When Co(NO) adsorbed on Co/Si-terminated CoSi(100) precovered with 15.4 Si per nm² (1.17 nm² cell) is calculated with optB88-vdW//rev-vdW-DF2 (remark: the same calculation in rev-vdW-DF2 missed its lab check on clean surfaces; the surface itself rearranges), the energy of formation from Co(s), NH3(g), H2O(g) and H2(g) is 1.04 eV and the coverage-induced change in adsorption energy from the clean surface (positive if weaker) is -1.11 eV.